DFT results

SevenNet-0 (machine-learned potential) gives Ta6AlGa in P-4m2 a bulk modulus of 187 GPa.
HSE06+D3(BJ) gives C3H5Br5NNb in Pna21 a bulk modulus of 9 GPa.
PET-MAD-S 1.6 (machine-learned potential) gives Cs₃RbI₄ in #229 a bulk modulus of 12 GPa.
PET-OMat-S (machine-learned potential) predicts that ZrTaC₂ in #164 has a bulk modulus of 259 GPa.
PET-OMat-S (machine-learned potential) predicts that LaCoInGaBi in P1 has a bulk modulus of 51 GPa.
PET-OMat-S (machine-learned potential) gives Sc₂Rh₄SnGe in #129 a bulk modulus of 159 GPa.
hybrid DFT (HSE06) predicts that K₂ZrTaO₆ in #225 has a bulk modulus of 172 GPa.
DFT-PBEsol predicts that Cs₂FeF₅ in #123 has a bulk modulus of 24 GPa.
SevenNet-l3i5 (machine-learned potential) predicts that MgAl₂GeO₆ in #146 has a bulk modulus of 196 GPa.
PET-MAD-S 1.6 (machine-learned potential) predicts that Rb₂Ag₂SnSe₄ in #21 has a bulk modulus of 17 GPa.
EAM (force field) gives FePd₂Ni₅ in #139 a bulk modulus of 148 GPa.
SevenNet-0 (machine-learned potential) predicts that SrIr₃Al₂ in #191 has a bulk modulus of 115 GPa.
PET-OMat-S (machine-learned potential) predicts that Ru4CoPtAl6 in P4/mmm has a bulk modulus of 188 GPa.
PET-OMat-S (machine-learned potential) predicts that CoNiV2Sb4 in P312 (remark: doubtful: it relaxed to a cell whose proportions differ from the given one's by over 8%) has a bulk modulus of 119 GPa.
DFT (r2SCAN) gives BaIrRhP2 in I-4m2 a bulk modulus of 104 GPa.
MACE-MPA-0 (machine-learned potential) predicts that VNb₂TiN₄ in #156 has a bulk modulus of 333 GPa.
hybrid DFT (HSE06) gives Sr₂MgS₃ in #164 a bulk modulus of 58 GPa.
MACE-MPA-0 (machine-learned potential) gives ScHfLuTi5 in Amm2 a bulk modulus of 95 GPa.
DFT-PBEsol predicts that CdZrO₃ in #62 has a bulk modulus of 179 GPa.
PET-OMat-S (machine-learned potential) predicts that BeCP₂ in #122 has a bulk modulus of 37 GPa.
DFT-PBEsol predicts that CuHf in #221 has a bulk modulus of 142 GPa.
SevenNet-l3i5 (machine-learned potential) predicts that WRu₄NiAl₂ in #166 has a bulk modulus of 230 GPa.
MACE-MPA-0 (machine-learned potential) gives Zn2CrO4 in C2/c a bulk modulus of 52 GPa.
PET-OMat-S (machine-learned potential) gives Zr₅Al₂B₃ in #166 a bulk modulus of 99 GPa.